compound, space group, theory, result
Ba2Hg, I4/mmm, r²SCAN, crystallographic density Dx 5.75 g/cm³; energy of cohesion 1.95 eV per atom; N(EF) 1.02 per eV per atom
LuPaO4, "R-3m, #166", r²SCAN, crystallographic density Dx 10.27 g/cm³; signed distance to the hull of all other phases (positive above) 18 meV/atom; energy of cohesion 7.64 eV per atom